DFT results

orthorhombic SrBi3CuS6 [Pmc2_1] by r²SCAN + SOC => band gap Eg including spin-orbit coupling (r2SCAN) 0.35 eV
monoclinic C5H11Cl2N3 [P2_1] by r²SCAN + SOC => band gap Eg including spin-orbit coupling (r2SCAN) 4.77 eV
Ba3ScBi3 [P21/c] by r²SCAN + SOC => band gap Eg including spin-orbit coupling (r2SCAN) 1.01 eV
Bi3SeCl7 [P3m1] by r²SCAN + SOC => band gap Eg including spin-orbit coupling (r2SCAN) 2.01 eV
6H-cadmium iodide [P-3m1] by r²SCAN + SOC => band gap Eg including spin-orbit coupling (r2SCAN) 2.34 eV; vs experiment: CdI2 (phase not stated): band gap = 3.1 eV (bulk)
triclinic C11H12N2OS [P-1] by r²SCAN + SOC => band gap Eg including spin-orbit coupling (r2SCAN) 3.50 eV
orthorhombic CsNaPtBi2 [Cmcm] by r²SCAN + SOC => band gap Eg including spin-orbit coupling (r2SCAN) 0.40 eV
monoclinic C9H13Cl2NO2 [P2_1] by r²SCAN + SOC => band gap Eg including spin-orbit coupling (r2SCAN) 3.59 eV